Calculated properties

CH$_{3}$CH$_{2}$I* → CH$_{2}$CH$_{2}$I* + H* on Ru(0001) with 1.3 hfac ligands per nm² preadsorbed, 1.59 nm² cell, hfac: hexafluoroacetylacetonate; optB88-vdW//rev-vdW-DF2 (remark: the same calculation in rev-vdW-DF2 missed its lab check on clean surfaces' barriers; a reactant or product has no intact minimum; further bonds break past the saddle); transition-state energy relative to the adsorbed reactant 0.25 eV
the reaction CH3O* → HCHO* + H* on Ir(100); r2SCAN+rVV10//rev-vdW-DF2 (remark: the same calculation in rev-vdW-DF2 missed its lab check); transition-state energy relative to the adsorbed reactant 0.61 eV
the reaction RhO(Cp)* → Rh(Cp)* + O* on Rh(100); rev-vdW-DF2 (remark: this method missed its lab check; a bond is so stretched that an adsorbate may be little more than its pieces; the barrier may be far too high, as the path may not begin at the reactant's lowest pose); transition-state energy relative to the adsorbed reactant 0.69 eV
the reaction Mo((CH3)3CN)2(N(CH3)2)2* → Mo(CH3C(CH2)(CH3)N)((CH3)3CN)(N(CH3)2)2* + H* on Mo(321) precovered with 16.2 B per nm², 1.67 nm² cell; r2SCAN+rVV10//rev-vdW-DF2 (remark: the same calculation in rev-vdW-DF2 missed its lab check on clean surfaces' barriers; an adsorbed state may be short-lived; the barrier may be far too high, as the path may not begin at the reactant's lowest pose); transition-state energy relative to the adsorbed reactant 1.40 eV